Computed values

Q: What does r2SCAN+SOC give for electrons as charge carriers in rhombohedral CdAl₄As₄Se (R3m)?
A: The maximum power factor divided by relaxation time at 300 K is 9.3 ×10¹⁰ W/(m K² s), the maximum power factor divided by relaxation time at 600 K is 24 ×10¹⁰ W/(m K² s) and the maximum power factor divided by relaxation time at 900 K is 41 ×10¹⁰ W/(m K² s).

Q: What does r2SCAN+SOC give for p-type carriers in monoclinic strontium metaphosphate (SrP₂O₆) (P2₁/c) (remark: The holes are so heavy that they may hop rather than move in bands, which the calculation assumes)?
A: The maximum power factor divided by relaxation time at 300 K is 4.2 ×10¹⁰ W/(m K² s), the maximum power factor divided by relaxation time at 600 K is 4.0 ×10¹⁰ W/(m K² s) and the maximum power factor divided by relaxation time at 900 K is 3.5 ×10¹⁰ W/(m K² s).

Q: What does HSE06+SOC give for p-type carriers in monoclinic arsenic(V) sulfide (As₂S₅) (C2/c)?
A: The maximum power factor divided by relaxation time at 300 K is 13 ×10¹⁰ W/(m K² s), the maximum power factor divided by relaxation time at 600 K is 30 ×10¹⁰ W/(m K² s) and the maximum power factor divided by relaxation time at 900 K is 45 ×10¹⁰ W/(m K² s).

Task: estimate the HSE06+SOC result for electrons as charge carriers in tetragonal Rb₂PtH₄ (P4₂/mnm).
Answer: maximum power factor divided by relaxation time at 300 K 19 ×10¹⁰ W/(m K² s), maximum power factor divided by relaxation time at 600 K 34 ×10¹⁰ W/(m K² s) and maximum power factor divided by relaxation time at 900 K 43 ×10¹⁰ W/(m K² s)

Task: estimate the r2SCAN+SOC result for p-type carriers in monoclinic Cu₂Al₂Te₃Se (C2).
Answer: peak τ-scaled power factor σS²/τ at 300 K under the constraint abs(S) ≥ 100 μV K⁻¹ 6.2 ×10¹⁰ W/(m K² s) and peak τ-scaled power factor σS²/τ at 600 K under the constraint abs(S) ≥ 100 μV K⁻¹ 26 ×10¹⁰ W/(m K² s)

Task: estimate the HSE06+SOC result for p-type carriers in triclinic Rh(SO₄)F (P1̄).
Answer: maximum power factor divided by relaxation time at 300 K 14 ×10¹⁰ W/(m K² s), maximum power factor divided by relaxation time at 600 K 21 ×10¹⁰ W/(m K² s) and maximum power factor divided by relaxation time at 900 K 25 ×10¹⁰ W/(m K² s)

Q: What does HSE06+SOC give for electrons as charge carriers in monoclinic Sr₃SeO₆ (P2₁/c)?
A: The peak τ-scaled power factor σS²/τ at 300 K under the constraint abs(S) ≥ 100 μV K⁻¹ is 10 ×10¹⁰ W/(m K² s).

Q: What does r2SCAN+SOC give for p-type carriers in trigonal ordered Ga₀.₅Al₀.₅N (P3m1)?
A: The maximum power factor divided by relaxation time at 300 K is 13 ×10¹⁰ W/(m K² s), the maximum power factor divided by relaxation time at 600 K is 41 ×10¹⁰ W/(m K² s) and the maximum power factor divided by relaxation time at 900 K is 67 ×10¹⁰ W/(m K² s).

Q: What does r2SCAN+SOC give for electrons in Be3N2 (Ia-3)?
A: The maximum power factor divided by relaxation time at 300 K is 5.3 ×10¹⁰ W/(m K² s), the maximum power factor divided by relaxation time at 600 K is 18 ×10¹⁰ W/(m K² s) and the maximum power factor divided by relaxation time at 900 K is 36 ×10¹⁰ W/(m K² s).

Q: What does HSE06+SOC give for p-type carriers in tetragonal ordered CdTe₀.₅Se₀.₅ (P4̄m2)?
A: The peak τ-scaled power factor σS²/τ at 300 K under the constraint abs(S) ≥ 100 μV K⁻¹ is 5.6 ×10¹⁰ W/(m K² s).

Q: What does HSE06+SOC give for p-type carriers in orthorhombic Cd₂ZnSe₂S (Cmc2₁)?
A: The maximum power factor divided by relaxation time at 300 K is 5.6 ×10¹⁰ W/(m K² s), the maximum power factor divided by relaxation time at 600 K is 17 ×10¹⁰ W/(m K² s) and the maximum power factor divided by relaxation time at 900 K is 32 ×10¹⁰ W/(m K² s).

Q: What does r2SCAN+SOC give for p-type carriers in tetragonal LaYCu₂O₂Te₂ (P4mm)?
A: The maximum power factor divided by relaxation time at 300 K is 5.8 ×10¹⁰ W/(m K² s), the maximum power factor divided by relaxation time at 600 K is 20 ×10¹⁰ W/(m K² s) and the maximum power factor divided by relaxation time at 900 K is 36 ×10¹⁰ W/(m K² s).

Task: estimate the r2SCAN+SOC result for holes in Ag2InBSe4 (I-4) (remark: The undoped crystal's own electrons and holes change the coefficient by 10 μV/K or more up to 10¹⁸ per cm³ at 900 K, and the second set's often at heavier doping and lower temperature too. Those values hang on the gap, and on giving electrons and holes the same relaxation time. r2SCAN usually makes a gap too narrow. HSE06 gives these bands a gap of 1.51 eV).
Answer: maximum power factor divided by relaxation time at 300 K 23 ×10¹⁰ W/(m K² s), maximum power factor divided by relaxation time at 600 K 49 ×10¹⁰ W/(m K² s) and maximum power factor divided by relaxation time at 900 K 62 ×10¹⁰ W/(m K² s)

Task: estimate the HSE06+SOC result for p-type carriers in hexagonal Ba₃SbBO₃ (P6₃/mmc).
Answer: maximum power factor divided by relaxation time at 300 K 23 ×10¹⁰ W/(m K² s), maximum power factor divided by relaxation time at 600 K 30 ×10¹⁰ W/(m K² s) and maximum power factor divided by relaxation time at 900 K 32 ×10¹⁰ W/(m K² s)

Q: What does r2SCAN+SOC give for electrons as charge carriers in monoclinic lanthanum tantalate?
A: The maximum power factor divided by relaxation time at 300 K is 19 ×10¹⁰ W/(m K² s), the maximum power factor divided by relaxation time at 600 K is 37 ×10¹⁰ W/(m K² s) and the maximum power factor divided by relaxation time at 900 K is 50 ×10¹⁰ W/(m K² s).

Task: estimate the HSE06+SOC result for electrons as charge carriers in monoclinic Th(NO₃)₂(OH)₂·2H₂O (C2/c) (remark: The electrons are so heavy that they may hop rather than move in bands, which the calculation assumes).
Answer: maximum power factor divided by relaxation time at 300 K 6.3 ×10¹⁰ W/(m K² s), maximum power factor divided by relaxation time at 600 K 8.0 ×10¹⁰ W/(m K² s) and maximum power factor divided by relaxation time at 900 K 8.2 ×10¹⁰ W/(m K² s)